DFT results

With GGA-PBEsol, we obtain for KHI2 in R-3m (remark: without LO-TO splitting) a highest-frequency Γ mode without LO–TO splitting of 869 cm⁻¹.
Calculations on boron subarsenide (B6As) in R-3m (+1.5% shear strain between [0001] and [11-20]) with GGA-PBEsol (remark: without LO-TO splitting) yield a highest-frequency Γ mode without LO–TO splitting of 1029 cm⁻¹.
Calculations on AgSn4 in Ccce with GGA-PBEsol (remark: without LO-TO splitting) yield a highest-frequency Γ mode without LO–TO splitting of 149 cm⁻¹.
Calculations on FePtNi2Si5 in Imm2 with SevenNet-l3i5 (machine-learned potential) (remark: without LO-TO splitting) yield a highest-frequency Γ mode without LO–TO splitting of 407 cm⁻¹.
Calculations on NbAlCo in P63/mmc with SevenNet-l3i5 (machine-learned potential) (remark: without LO-TO splitting) yield a highest-frequency Γ mode without LO–TO splitting of 309 cm⁻¹.
Calculations on Mn3CoRuGe3 in P6322 with MACE-MPA-0 (machine-learned potential) (remark: without LO-TO splitting) yield a highest-frequency Γ mode without LO–TO splitting of 312 cm⁻¹.
Calculations on ordered BiSe0.2S0.8 in Immm with LDA (remark: without LO-TO splitting) yield a highest-frequency Γ mode without LO–TO splitting of 221 cm⁻¹.
Calculations on CuZnAlSe3 in Cm with SG4 (remark: without LO-TO splitting) yield a highest-frequency Γ mode without LO–TO splitting of 376 cm⁻¹.
Calculations on C8H18N2Te4 in C2/m with HSE06+D3(BJ) (remark: without LO-TO splitting) yield a highest-frequency Γ mode without LO–TO splitting of 3132 cm⁻¹.
Calculations on MnCu3Zn4 in P4/mmm with MACE-MPA-0 (machine-learned potential) (remark: without LO-TO splitting) yield a highest-frequency Γ mode without LO–TO splitting of 224 cm⁻¹.
With SevenNet-0 (machine-learned potential), we obtain for CaCoAgSi2 in I-4m2 (remark: without LO-TO splitting) a highest-frequency Γ mode without LO–TO splitting of 380 cm⁻¹.
With PET-OMAD-S (machine-learned potential), we obtain for Cs2AgSnBr5Cl in I4mm (remark: without LO-TO splitting) a highest-frequency Γ mode without LO–TO splitting of 206 cm⁻¹.